Within r2SCAN, the point defect Mo(i) in Al7BN8 (Cm) (ordered alloy) is found to have a nearest-neighbour distance d_NN of Mo (neighbour: N), charge +5 of 1.76 Å, a nearest-neighbour distance d_NN of Mo (neighbour: N), charge +3 of 1.80 Å, a nearest-neighbour distance d_NN of Mo (neighbour: B), charge +2 of 1.95 Å, a nearest-neighbour distance d_NN of Mo (neighbour: B), charge +1 of 1.84 Å, a nearest-neighbour distance d_NN of Mo (neighbour: B), charge 0 of 1.79 Å and a nearest-neighbour distance d_NN of Mo (neighbour: B), charge -1 of 1.83 Å.